DFT results

| compound | symmetry | case | theory | remark | result |
|---|---|---|---|---|---|
| arsenopyrite-type RhSb2 | - | +2.4% strain along [100], no Poisson relaxation | PBEsol | - | E_strain 7.334 meV atom⁻¹; axial stress under uniaxial loading (tensile positive) 4.618 GPa |
| SnIn5Sb2AsTe | No. 1 | +1% equibiaxial strain in (001) | BEEF-vdW | - | volume per atom 37 Å3/atom |
| NbTa2ZrHfC5 | No. 44 | +1.5% equibiaxial strain in (001) | r2SCAN | - | lattice parameter along the a axis 3.263 Å; b lattice parameter 4.611 Å; lattice constant c 15.96 Å; ρ 10.85 g/cm^3; mean nearest-neighbour distance 2.262 Å; shortest bond length from Ta to its first coordination sphere 2.243 Å |
| RhFeBaO6 | No. 149 | - | LDA | - | softest optical mode frequency at q = 0 (negative if unstable) 82.68 cm⁻¹ |
| CoNiMo2 | No. 123 | in the Mo2RhCo lattice | MACE-MPA-0 (machine-learned potential) | - | elastic stiffness coefficient c44 103.0 GPa; VRH Poisson's ratio 0.299 |
| SnZrHfSe6 | No. 156 | - | PBEsol | - | volume per atom 24 Å3/atom |
| HgLiRbTe2 | No. 119 | - | LDA | - | ΔEf -0.8 eV atom⁻¹ |
| CoRhV2 | No. 123 | - | HISS | - | softest optical mode frequency at q = 0 (negative if unstable) 78.37 cm⁻¹ |
| InB2N3 | No. 176 | under 3 GPa pressure | r2SCAN+rVV10 | - | reciprocal of the direction-averaged inverse hole effective mass 1.564 m₀ |
| Ir2CuAl4 | R-3m | +0.5% biaxial strain in the (0001) plane | rMS-RPBEl | - | DOS near EF (about ±0.2 eV) 0.249 states/eV per atom |
| anti-La2O3-type Mg3N2 | - | -1.5% equibiaxial strain in (11-20) | PBEsol | - | electron effective mass 0.18 m₀ |
| Al2Ga3P4Sb | No. 160 | -2.25% equibiaxial strain in (11-20) | LAK | - | median photon energy hν for optical transitions 5.000 eV; E_strain 12.66 meV atom⁻¹; mean in-plane stress σ∥ (positive = tensile) -4.180 GPa |
| C3S2 | No. 64 | shear strain of +3% between the [100] and [010] directions | HSE06+D3 | - | calculated minimum direct band gap 2.914 eV; E_strain 0.119 meV atom⁻¹; shear stress σs 0.050 GPa |
| C5H10N10O2 | No. 2 | - | r2SCAN+D4 | - | calculated VBM–CBM gap 3.6 eV |
| HgGeBi2 | I-42d | - | r2SCAN | - | ΔEf 0.2 eV atom⁻¹ |
| In3Na2TiO6 | C2/m | - | PBEsol | - | ΔEf -1.4 eV atom⁻¹ |
| C5H3I2N | No. 42 | under 2 GPa pressure | PBEsol+D3(BJ) | - | reciprocal of the direction-averaged inverse hole effective mass 0.697 m₀ |
| MnMg2Cl6 | No. 12 | FM state | rMS-RPBEl | doubtful | electron effective mass 2.24 m₀ |
| Hf6AlGaN | F-43m | - | PET-OMat-S (machine-learned potential) | without LO-TO splitting | maximum zone-center phonon frequency (no LO-TO splitting) 509 cm⁻¹ |
| Ni7CuAg2Ca2 | No. 6 | - | PBEsol | - | volume per atom 14 Å3/atom |
| WTi3Se3Te5 | No. 156 | - | rev-vdW-DF2 | - | volume per atom 25 Å3/atom |
| Co2VNb3Si4 | No. 5 | - | r2SCAN | - | DOS near EF (about ±0.2 eV) 0.640 states/eV per atom; Hill-averaged shear modulus GH 132.5 GPa; Hill Young's modulus EH 330.6 GPa; VRH Poisson's ratio 0.247; longitudinal wave velocity of the polycrystalline aggregate 7.613 km s⁻¹; transverse acoustic velocity vT in polycrystalline form 4.412 km s⁻¹ |
| Zn4CdMgTe6 | No. 8 | - | r2SCAN | - | ΔEf -0.6 eV atom⁻¹ |
| TaTiVGe3 | No. 44 | - | PET-OMat-S (machine-learned potential) | - | ΔEf -0.1 eV atom⁻¹ |
| Pd3BaGe | No. 74 | - | r2SCAN-L | - | DOS near EF (about ±0.2 eV) 0.446 states/eV per atom |
| C4H12Br4FeP | F-43m | +1% biaxial strain in the (001) plane | DSH | - | total magnetic moment per atom 0.2 μB per atom |
| Ti3Mo4 | I4/mmm | - | vdW-DF-cx | - | DOS near EF (about ±0.2 eV) 1.081 states/eV per atom |
| C24H15F6O8NS8 | No. 2 | - | r2SCAN+D3(BJ) | - | calculated VBM–CBM gap 0.4 eV |
| AgLuO2 | No. 194 | - | BEEF-vdW | - | Hill-averaged shear modulus GH 31.81 GPa; Hill Young's modulus EH 86.58 GPa; elastic stiffness coefficient c11 168.1 GPa; elastic stiffness coefficient c12 51.07 GPa; elastic stiffness coefficient c13 66.10 GPa |
| BiScCa2O6 | No. 225 | - | PBEsol | - | ΔEf -2.4 eV atom⁻¹ |
| GaNiCoTa | No. 111 | - | PBEsol | - | total magnetic moment per atom 0.2 μB per atom |
| Zn4MgSe2Te3 | No. 160 | - | r2SCAN | - | electron effective mass 0.14 m₀ |